Computed values

1. SrAg$_2$GaS$_4$(100) surface (I$\bar{4}$2m), 13.5-Å-thick slab: HISS (remark: doubtful: it includes the strain energy of another functional's geometry) E$_{surf}$ 0.4 J m⁻²
2. PtNi$_2$Cu$_5$(100) surface (I4/mmm), 5.4-Å-thick slab: MACE-MPA-0 (machine-learned potential) E$_{surf}$ 1.6 J m⁻²
3. Pd$_5$Cu$_4$(101) surface (I4/mmm), 6.7-Å-thick slab: r2SCAN E$_{surf}$ 1.7 J m⁻²
4. TiNi$_2$(10$\bar{1}$0) surface (P6$_3$/mmc), 12.2-Å-thick slab: r²SCAN+rVV10 E$_{surf}$ 2.7 J m⁻²
5. Cs$_2$SbOF$_5$(100) surface (I4mm), 9.5-Å-thick slab: r2SCAN E$_{surf}$ 0.1 J m⁻²
6. Zr2N2Se (P63/mmc), (10-11) surface, 12.2 Å film: HISS (remark: doubtful: it includes the strain energy of another functional's geometry) E$_{surf}$ 1.9 J m⁻²
7. CaAgGe$_2$(010) surface (Pnma), 10.8-Å-thick slab: PBEsol E$_{surf}$ 1.0 J m⁻²
8. LaAu2 (Imma), (110) surface, 3.9 Å film: PET-OMAD-S (machine-learned potential) E$_{surf}$ 1.1 J m⁻²
9. Cs$_4$HgP$_2$(11$\bar{2}$0) surface (R$\bar{3}$m), 15.3-Å-thick slab: LDA (remark: doubtful: it includes the strain energy of another functional's geometry) E$_{surf}$ 0.3 J m⁻²
10. Mo$_4$BSi(101) surface (P4/mcc), 5.5-Å-thick slab: PET-OMAD-S (machine-learned potential) E$_{surf}$ 2.9 J m⁻²
11. MgCd$_2$HgTe$_4$(11$\bar{2}$0) surface (R3m), 9.2-Å-thick slab: PBEsol E$_{surf}$ 0.3 J m⁻²
12. Ba$_2$IrO$_6$(111) surface (Fm$\bar{3}$m), 14.0-Å-thick slab: LDA (remark: doubtful: it includes the strain energy of another functional's geometry) E$_{surf}$ 0.4 J m⁻²
13. Ta2CN (Cmc21), (110) surface, 4.1 Å film: HSE06 (remark: doubtful: it includes the strain energy of another functional's geometry) E$_{surf}$ 2.8 J m⁻²
14. (100) BaPdSiGe₂ surface (I4mm, No. 107), film 4.5 angstroms in thickness: MACE-MPA-0 (machine-learned potential) E$_{surf}$ 0.6 J m⁻²
15. ScFeSi (P4/nmm), (100) surface, 7.8 Å film: HSE12s (remark: doubtful: it includes the strain energy of another functional's geometry) E$_{surf}$ 0.4 J m⁻²
16. YScAgCu (F-43m), (110) surface, 4.8 Å film: r2SCAN E$_{surf}$ 1.1 J m⁻²